H-terminated Si$_{0.5}$Ge$_{0.5}$(100)-(2×1) with one H per dimer atom, etch step (*Si)2(*SiH)Ge(OH) + H2O(g) → (*Si)2Ge(OH)2 + *SiH2 (H2O breaking the Ge-Si dimer bond), at the germanium atom that originally has one 1.81 Å Ge-O bond and 2.40, 2.42 and 2.46 Å Ge-Si bonds, losing the 2.46 Å bond, 1.22 nm² per cell | r2SCAN+rVV10 (remark: one random arrangement of the alloy) | ZPE(TS) − ZPE(adsorbed reactant) -0.03 eV | change in zero-point energy from the separated reactants to the transition state 0.05 eV | zero-point energy term in the adsorption energy of the pre-reaction complex 0.08 eV | zero-point energy correction to the reaction energy relative to the separated reactants 0.00 eV
bare α-Al2O3(0001), etch step NF3(g) → F (on 1 Al) + NF2 (on 1 O) (NF3 breaking its N-F bond), 1.37 nm² cell | r2SCAN+rVV10 | zero-point vibrational energy correction to the barrier from the adsorbed state -0.04 eV | zero-point vibrational energy correction to the TS energy, with separated reactants as the zero of energy 0.01 eV | zero-point energy change upon adsorption prior to reaction 0.05 eV | ZPE correction to the reaction energy (separated reactants → product) 0.04 eV
β-Si$_{3}$N$_{4}$(0001) substrate with reactive-site densities of 6.0 NH$_{2}$/nm² and 6.0 NH/nm², reaction N-W(NtBu)2(NMe2)* + NH3 → N-W(NtBu)2(NH2)* + HNMe2 (co-reactant's ligand exchange; following N-H* + W(NtBu)2(NMe2)2 → N-W(NtBu)2(NMe2)* + HNMe2; the grafted W is bonded to one NH of the surface), 1.50 nm² surface cell | r2SCAN+rVV10 | zero-point correction to E$_{a}$ from the adsorbed state -0.14 eV | ZPE correction to the apparent activation barrier, measured from the separated reactants -0.01 eV | ZPE shift of the initial-state adsorption energy (before reaction) 0.14 eV | difference in zero-point energy between the separated products and the separated reactants (products minus reactants) 0.04 eV
α-cristobalite SiO$_{2}$(101) with 4.9 Q3 silanols (single Si-OH) per nm², reaction O-H* + MoOCl4 → O-MoCl4(OH)* (addition across a double bond), 1.63 nm² surface cell | r2SCAN+rVV10 | zero-point correction to E$_{a}$ from the adsorbed state -0.02 eV | ZPE correction to the apparent activation barrier, measured from the separated reactants 0.01 eV | ZPE shift of the initial-state adsorption energy (before reaction) 0.03 eV | ZPE correction to the reaction energy, separated reactants → product 0.01 eV
Si(110) surface with all other surface sites capped by H, reaction SiH2Cl2(g) → SiH2Cl* + Cl* (dissociative adsorption) at two bonded surface atoms (bare Si and bare Si), 1.25 nm² surface cell | r2SCAN+rVV10 | zero-point correction to E$_{a}$ from the adsorbed state 0.00 eV | ZPE correction to the apparent activation barrier, measured from the separated reactants 0.01 eV | ZPE shift of the initial-state adsorption energy (before reaction) 0.02 eV | ZPE correction to the reaction energy, separated reactants → product 0.03 eV
biaxially strained Cl-covered Si(001)-(2×1), ε = +1.5%, reaction Sn (second layer) + Si (top layer) → Sn (top layer) + Si (second layer) (direct exchange between the top two layers; the two bonded atoms swap places directly, with no adatom or vacancy to help), 2.44 nm² surface cell | r2SCAN+rVV10 | zero-point correction to the activation barrier -0.05 eV | ΔE$_{ZPE}$ of the reaction -0.01 eV
bare InP(110), etch step NF3(g) → F (on 1 In) + NF2 (on 1 P) (NF3 breaking its N-F bond), 1.47 nm² cell | r2SCAN+rVV10 | zero-point vibrational energy correction to the barrier from the adsorbed state -0.04 eV | zero-point vibrational energy correction to the TS energy, with separated reactants as the zero of energy -0.01 eV | zero-point energy change upon adsorption prior to reaction 0.02 eV | ZPE correction to the reaction energy (separated reactants → product) -0.01 eV
F-terminated β-Ga$_{2}$O$_{3}$(010) (11.6 F/nm²), ligand transfer F* + AlCl(CH3)2 → CH3* + AlFCl(CH3), which hands CH3 to a top Ga atom (originally bonded to 3 F and 2 O; already with 1 CH3 in place of as many F), 1.37 nm² surface cell | r2SCAN+rVV10 (remark: the surface is metastable, as it has a lower form) | zero-point vibrational energy correction to the barrier from the adsorbed state 0.02 eV | zero-point vibrational energy correction to the TS energy, with separated reactants as the zero of energy 0.09 eV | zero-point energy change upon adsorption prior to reaction 0.07 eV
hydroxylated monoclinic ZrO$_{2}$($\bar{1}$11) with 4.5 bridging OH/nm², reaction O-H* + O-Hf(NEtMe)3* → (O)2Hf(NEtMe)2* + HNEtMe (later ligand exchange; following O-H* + Hf(NEtMe)4 → O-Hf(NEtMe)3* + HNEtMe; the grafted Hf is bonded to two O of the surface), 1.33 nm² surface cell | r2SCAN+rVV10 | zero-point correction to the activation barrier -0.14 eV
InN(10$\bar{1}$0) surface without adsorbates, reaction NH3(g) → NH2* + H* (dissociative adsorption; NH2 goes to the In atom and H to the N atom) at two bonded surface atoms (bare In and bare N), 1.61 nm² surface cell | r2SCAN+rVV10 | zero-point correction to E$_{a}$ from the adsorbed state -0.14 eV | ZPE correction to the apparent activation barrier, measured from the separated reactants -0.04 eV | ZPE shift of the initial-state adsorption energy (before reaction) 0.10 eV | ZPE correction to the reaction energy, separated reactants → product 0.09 eV
Ge(100)-(2×1), with one H on each dimer atom, etch step (*Ge)2(*GeH)GeH + H2O(g) + H2O(g) → (*Ge)(*GeH)GeH(OH) + *GeH + H2O(g) (H2O breaking the Ge-Ge back bond, with a second H2O as the proton's relay), 1.28 nm² cell | r2SCAN+rVV10 | ZPE(TS) − ZPE(adsorbed reactant) -0.10 eV | change in zero-point energy from the separated reactants to the transition state 0.02 eV | ZPVE correction to ΔE$_{coads}$ of the two molecules in the pre-reaction state 0.12 eV | zero-point correction ΔE$_{ZPE}$ to the energy of reaction from isolated reactants to isolated products -0.01 eV
Mo(110) with a terrace F coverage of 0.9 nm⁻², etch step *MoF2 + *F → MoF3(g) (the Mo is an adatom, and takes F from the terrace), 1.12 nm² surface cell | r2SCAN+rVV10 | zero-point correction to the activation barrier -0.01 eV
zinc-blende ZnS(110), with one H2S for each top Zn, a third of them split into SH and H, reaction S-H* + HfCl4 → S-HfCl3* + HCl (first ligand exchange), 1.22 nm² surface cell | r2SCAN+rVV10 | zero-point correction to E$_{a}$ from the adsorbed state -0.04 eV | ZPE correction to the apparent activation barrier, measured from the separated reactants -0.02 eV | ZPE shift of the initial-state adsorption energy (before reaction) 0.03 eV | difference in zero-point energy between the separated products and the separated reactants (products minus reactants) -0.05 eV
aminated monoclinic HfO$_{2}$ (001), bearing 3.8 bridging NH$_{2}$ per nm² and 3.8 bridging OH per nm², etch step *Hf + *NH2 + HF(g) + H2O(g) → *Hf-F + H2O(g) + NH3(g) (HF turning NH2 into NH3, with H2O as the proton's relay), 1.06 nm² surface cell | r2SCAN+rVV10 (remark: the surface is metastable, as it has a lower form) | zero-point vibrational energy correction to the barrier from the adsorbed state -0.08 eV | zero-point vibrational energy correction to the TS energy, with separated reactants as the zero of energy 0.10 eV | zero-point-energy correction to the reactant co-adsorption energy before reaction 0.18 eV | reaction ZPE change, ΔZPE_rxn (separated products minus separated reactants) 0.00 eV
(110) MgF$_{2}$, ligand transfer F* + Hhfac → hfac* + HF, which hands hfac to a top Mg atom (originally bonded to 5 F), 1.58 nm² surface cell | r2SCAN+rVV10 (remark: the saddle covers only part of the step) | ΔZPE‡ (relative to the start of the reaction path) -0.02 eV | zero-point vibrational energy correction to the TS energy, with separated reactants as the zero of energy -0.03 eV
amorphous InGaZnO4 with 6.9 OH per nm², reaction O-H* + AlMe2(OiPr) → O-AlMe(OiPr)* + CH4 (first ligand exchange), 1.16 nm² cell | r2SCAN+rVV10 (remark: one patch of a glass that a learned potential made; the saddle covers only part of the step) | ΔE$_{ZPE}$ for the forward barrier from the adsorbed state -0.09 eV | ZPE(TS) − ZPE(separated reactants) -0.04 eV